First-principles data

PBE0-D3(BJ)//ωB97X-D3(BJ) predicts that the gas-phase dissociative ionization e⁻ + Sn(dmamp)2 → Sn(dmamp)⁺ + dmamp + 2 e⁻ (dmamp: 1-dimethylamino-2-methyl-2-propoxo) (remark: not checked against measurements) has a thermochemical reaction threshold ΔE(0 K) of 9.07 eV.
r2SCAN+rVV10 gives wurtzite GaP, 180° domain wall, (31-40) wall plane (an IDB* with a kink every 3½ cells, whose step moves those kinks, at -3% biaxial strain across the polar axis) (remark: not checked against measurements) a domain wall energy of 360.3 mJ/m², a domain-wall migration barrier per unit area of 168.6 mJ/m², a zero-barrier field for rigid domain-wall motion at 0 K of 40 MV/cm and a polarization jump across the domain wall of 201.4 μC/cm2.
LAK gives B33 ZrAl (remark: not checked against measurements) a ballistic conductance per unit area across the (111) plane of 0.698 ×10¹⁵ S/m² and a ⟨G/A⟩ in the ballistic limit, averaged over all plane normals of 0.573 ×10¹⁵ S/m².
PBEsol predicts that Ba-doped antipolar orthorhombic Pbca ZrO2 with 3.12% Ba on the cation sites and 1.56% charge-compensating O vacancies on the O sites (clamped to the polar phase's (001) plane at -2% biaxial strain, in its own lowest orientation, one quasi-random Zr31BaO63 cell) (remark: not checked against measurements) has a calculated electronic band gap (counting any defect levels) of 3.68 eV.
r2SCAN+rVV10 predicts that a free-standing Hf0.5Zr0.5O2 slab (parent phase: polar orthorhombic Pca21, orientation: (100), cation layers: 6) (polar axis c, Hf and Zr in alternate planes, 1×2 cell, bare, doped with 1 Ti for Hf per 51 Å² cell, dopants in the second cation layer at the face with the lower vacuum level before doping) (remark: not checked against measurements) has a mean CN_eff(Ti) of 5.2, a mean Ti bond distance of 1.948 Å, an average Bader charge on the titanium atoms of 2.33 e and a bond-vector change averaged over bonds far from the dopants of 0.01 Å.
CCSD(T)//ωB97X-D3(BJ) predicts that the gas-phase dissociative electron attachment e⁻ + YCl2(SH) → YCl2⁻ + SH (remark: not checked against measurements) has a thermochemical reaction threshold ΔE(0 K) of 2.39 eV.
RPBE gives pseudomorphic Os on Zr(0001) (remark: the same calculation in r2SCAN+rVV10 missed its lab check on wetting; the slab's magnetism may be an artefact) a ΔE_f (ML 1) per atom vs. unstrained bulk metal, negative for wetting of 0.69 eV, an energy per atom to add ML 2, referenced to strain-free bulk metal of 1.94 eV, an energy per atom to add ML 3, referenced to strain-free bulk metal of 1.02 eV, an areal energy cost of depositing the first monolayer from the bulk metal (negative if favorable) of 1.20 J m-2, a monolayer binding energy per adatom, relative to atoms in vacuum, for the first ML (> 0 if bound) of 6.91 eV and a ΔE_bury per atom (first ML beneath one substrate layer) of -0.58 eV.
scalar-relativistic CCSD(T) predicts that an isolated neutral Pd–Sn atom pair (lowest electronic state found, relative to the separate atoms) (remark: not checked against measurements) has a pair interaction energy at an interatomic distance of 1.3 Å of 69.76 eV, a pair interaction energy at an interatomic distance of 1.4 Å of 43.92 eV, a pair interaction energy at an interatomic distance of 1.5 Å of 26.99 eV, a pair interaction energy at an interatomic distance of 1.6 Å of 15.84 eV, a pair interaction energy at an interatomic distance of 1.8 Å of 4.014 eV and a pair interaction energy at an interatomic distance of 2 Å of -0.725 eV.
LAK + Boltzmann transport with a constant mean free path gives Sc4BCl6 in Pbam, orthorhombic (r2SCAN structure, axes c < a < b) (remark: the same calculation in r2SCAN missed its lab check; so anisotropic that a polycrystal's value can lie far from the mean) a 295 K ordinary Hall coeff. (low field, B along a, − for electrons, + for holes) of -16.2 ×10⁻¹⁰ m³/C, a normal Hall coefficient at 295 K (low field along b, negative for n-type conduction) of -16.4 ×10⁻¹⁰ m³/C, an initial slope dρ_H/dB of the ordinary Hall resistivity at 295 K for B ∥ c (negative if electron-like) of -131 ×10⁻¹⁰ m³/C and an ordinary Hall effect (OHE) coefficient averaged over orientations at 295 K (weak field, negative for electrons) of -54.5 ×10⁻¹⁰ m³/C.
ωB97M-V//r2SCAN+rVV10 predicts that the reaction N-TaCl4* + NH3 → N-TaCl3(NH2)* + HCl (co-reactant's ligand exchange; following N-H* + TaCl5 → N-TaCl4* + HCl; the grafted Ta is bonded to one N of the surface; one surface proton has also moved) on β-Si3N4(0001) with 6.0 surface NH2 and 6.0 surface NH species per square nanometre (1.50 nm² cell) (remark: not checked against measurements) has a reactant adsorption energy (negative if bound) of -0.94 eV and a reaction energy for the lowest-energy site found, between separated reactants and separated products of 0.85 eV.
harmonic transition-state theory on RPBE//rev-vdW-DF2 gives the reaction C6H6* → cyclo[CCHCHCHCHCH]* + H* on Ru(10-15) a log10 k_f(200 °C) in s⁻¹ of 6.5, a log10 k_f(300 °C) in s⁻¹ of 7.5, a log10 k_f(400 °C) in s⁻¹ of 8.3, a log10 k_b (s⁻¹ per site, unit coverages) at 300 °C of 6.9 and a log10 of the fraction of gas-phase collisions with the surface that lead to reaction at 300 °C of -0.9.
r2SCAN on r2SCAN+rVV10 geometries predicts that a surface Hf atom (bonded to 6 O, and to O of the adsorbate; 1.8 Å below the adsorbate-free surface's top heavy atom) beside the adsorbed product of the step (O)2Hf(NEtMe)2* + H2O → (O)2Hf(NEtMe)(OH)* + HNEtMe (earlier: Hf(NEtMe)4 binds at O-H and loses NEtMe as HNEtMe, then the grafted group loses NEtMe as HNEtMe to another O-H) on hydroxylated m-HfO2(-111) slab with 2.3 singly coordinated and 2.3 bridge-bonded OH groups per nm² of surface (coverage 0.76 per nm²) (remark: the product may have lower forms) has a Bader charge on Hf in the ground state of 2.66 e and a Bader atomic charge q(Hf) in the core-hole final state, hole charge counted of 2.81 e.
r2SCAN on HSE06 geometries predicts that the O_i–O_i pair in m-zirconia (charge +1, spin 1/2, about C1 symmetry, nucleus: O with 1 O at 1.45 Å and 3 Zr at 2.14 to 2.37 Å, part of the defect, 3.83 Å from the atom with the most spin) (remark: in a test radical the isotropic part was over 25% off the all-electron value) has an isotropic ¹⁷O hyperfine constant A_iso of 0.62 MHz and an anisotropic ¹⁷O hyperfine coupling constant b (A∥ = a + 2b) of -0.16 MHz.
HISS gives the O2 interstitial in melt-quenched amorphous InGaZnO4 (quench rate: 270 K/ps) (at a site beside a void where it rests at charge 0 as a triplet O2 molecule, with O bonded to no metal, and O bonded to no metal) (remark: a learned potential made the glass; not checked against measurements, and a related check on crystals missed; one site in one model) an effective correlation energy U of 0.15 eV.
HISS predicts that oxygen vacancy near the a-SiO2/a-InGaZnO4 interface (0.8 Å into the amorphous InGaZnO4 from interface 1, total charge 0, reaction: among the atoms of the O vacancy + H2, a step that breaks Ga-H, In-O, In-O, In-Si and O-H and forms Ga-H, In-O, In-O and Si-H) (remark: one path at one site in one model; a more direct path may be much lower; not checked against measurements) has a forward barrier height of 1.58 eV and a reverse reaction barrier of 1.92 eV.
r2SCAN+rVV10//rev-vdW-DF2 predicts that the reaction HCHO* → HCO* + H* on Si-terminated TaSi2(10-12) (remark: the same calculation in rev-vdW-DF2 missed its lab check; the surface itself rearranges) has a transition-state energy relative to the adsorbed reactant of 1.19 eV and an E_a,app (from the gas-phase reactant) of -1.00 eV.
scalar-relativistic PBE0 gives an isolated pair of neutral Mg and Cl atoms (lowest electronic state found, relative to the separate atoms) (remark: not checked against measurements) a pair interaction energy at an interatomic distance of 0.4 Å of 995.2 eV, a pair interaction energy at an interatomic distance of 0.45 Å of 754.0 eV, a pair interaction energy at an interatomic distance of 0.5 Å of 557.8 eV, a pair interaction energy at an interatomic distance of 0.6 Å of 314.5 eV, a pair interaction energy at an interatomic distance of 0.7 Å of 189.1 eV and a pair interaction energy at an interatomic distance of 0.8 Å of 120.7 eV.
HSE06 ΔSCF on r2SCAN+rVV10 geometries predicts that a surface O atom (bonded to H and Zn; accepting 2 H bonds from O; level with the surface's top heavy atom; one of 4 alike) of hydroxylated wurtzite ZnO(10-10), with 3.0 terminal OH, 3.0 bridging OH and 3.0 H2O per nm² has an O 1s CEBE (vs. vacuum, calibrated to one measured line) of 536.17 eV and an O 1s BE shift from the substrate signal of 1.22 eV.
ωB97M-V//ωB97X-D3(BJ) gives gaseous CrO(OH) (name: hydroxooxochromium) a spin multiplicity of the lowest electronic state of 4.
PBEsol predicts that the polar Pca2₁ phase of Hf0.5Zr0.5O2 with 3.12 cat.% Ga and F on 1.56% of anion sites (stress-free, one quasi-random Zr16Hf15GaO63F cell, uniform polarization reversal with oxygen crossing the cation planes, through Pbcm) (remark: not checked against measurements) has a polarisation switching barrier of 142.5 meV per formula unit, an energy offset of the reversed-polarization state from the starting state, without dopant migration of -0.7 meV per formula unit and a ½ΔP on switching, c-axis component of 68.3 μC/cm2.
PBEsol gives a (001) superlattice of rutile TiO2 and ZrO2 (3 and 3 cation planes in turn, stress-free, space group Amm2) (remark: not checked against measurements) a lowest optical phonon frequency at q = 0 (36-atom cell, no non-analytic correction) of 20 cm⁻¹ and a frequency of the highest zone-center optical mode (36 atoms per cell, no LO/TO splitting) of 786 cm⁻¹.
r²SCAN gives LiTaO3 (lithium tantalate) in R3c, rhombohedral (LiNbO3-type structure, in shear on (01-12) along [01-1-1], other stresses relaxed) a Cauchy shear stress at 14.9% shear strain of 10.9 GPa and a Cauchy shear stress at 15.8% shear strain of 10.8 GPa.
r2SCAN+rVV10 predicts that Sr and Ti co-doped wurtzite GaN (12.5% and 12.5% of cation sites, respectively) (stress-free, one quasi-random Ga36Sr6Ti6N48 cell) (remark: not checked against measurements) has a piezoelectric coupling coefficient k_t^2 of 2.3 %.
RPBE//rev-vdW-DF2 predicts that an adlayer of atomic Si on W(110) (1.14 nm² cell) has an adlayer formation energy per adsorbate at 0.9/nm², with gaseous SiH4 and H2 as reference states of -1.04 eV, an adlayer formation energy per adsorbate at 2.6/nm², with gaseous SiH4 and H2 as reference states of -1.08 eV, an adlayer formation energy per adsorbate at 5.3/nm², with gaseous SiH4 and H2 as reference states of -1.03 eV, an adlayer formation energy per adsorbate at 10.5/nm², with gaseous SiH4 and H2 as reference states of -0.86 eV, an adlayer formation energy per adsorbate at 14.1/nm², with gaseous SiH4 and H2 as reference states of -0.74 eV and an adlayer formation energy per adsorbate at 16.7/nm², with gaseous SiH4 and H2 as reference states of -0.61 eV.